Task: estimate the r²SCAN+rVV10 result for Cd₂Sr₂KSb₃ in Pnma, No. 62.
Answer: mean atoms-in-molecules (AIM) basin volume for K 22.5 Å^3, mean atoms-in-molecules (AIM) basin volume for Sr 20.9 Å^3, mean atoms-in-molecules (AIM) basin volume for Cd 25.0 Å^3 and mean atoms-in-molecules (AIM) basin volume for Sb 45.8 Å^3

Task: estimate the r²SCAN result for AuBa₄ in Pm3̄m, No. 221.
Answer: mean atoms-in-molecules (AIM) basin volume for Ba 57.8 Å^3 and mean atoms-in-molecules (AIM) basin volume for Au 52.5 Å^3

Task: estimate the r²SCAN result for Ag5Au2Zn4 in C2/m.
Answer: mean atoms-in-molecules (AIM) basin volume for Ag 17.0 Å^3, mean atoms-in-molecules (AIM) basin volume for Au 20.2 Å^3 and mean atoms-in-molecules (AIM) basin volume for Zn 12.9 Å^3

Task: estimate the r²SCAN result for Zn₂O₅S in C2/m, No. 12.
Answer: mean atoms-in-molecules (AIM) basin volume for Zn 10.0 Å^3, mean atoms-in-molecules (AIM) basin volume for S 3.5 Å^3 and mean atoms-in-molecules (AIM) basin volume for O 14.8 Å^3

Task: estimate the r²SCAN result for Sr₂N₂F in C2/c, No. 15.
Answer: mean atoms-in-molecules (AIM) basin volume for Sr 18.9 Å^3, mean atoms-in-molecules (AIM) basin volume for N 16.7 Å^3 and mean atoms-in-molecules (AIM) basin volume for F 18.6 Å^3

Q: What does r²SCAN give for NaLaEuH6 in P3?
A: The mean atoms-in-molecules (AIM) basin volume for Na is 10.0 Å^3, the mean atoms-in-molecules (AIM) basin volume for La is 21.1 Å^3, the mean atoms-in-molecules (AIM) basin volume for Eu is 19.9 Å^3 and the mean atoms-in-molecules (AIM) basin volume for H is 11.5 Å^3.

Q: What does r²SCAN+rVV10 give for Ac₂YCs₃Se₆ in C2/m, No. 12?
A: The mean atoms-in-molecules (AIM) basin volume for Cs is 39.4 Å^3, the mean atoms-in-molecules (AIM) basin volume for Y is 15.9 Å^3, the mean atoms-in-molecules (AIM) basin volume for Ac is 26.2 Å^3 and the mean atoms-in-molecules (AIM) basin volume for Se is 41.1 Å^3.

Q: What does r²SCAN give for ZnTi₄Hf in P4/mmm, No. 123?
A: The mean atoms-in-molecules (AIM) basin volume for Hf is 23.5 Å^3, the mean atoms-in-molecules (AIM) basin volume for Ti is 15.6 Å^3 and the mean atoms-in-molecules (AIM) basin volume for Zn is 19.5 Å^3.